DFT results

We ran LDA on TiIn2 (I4/mmm) and found that its volume is 20 Å³/atom.

We ran PBE+D4 on KLiBr3 (#167) and found that its volume is 28 Å³/atom.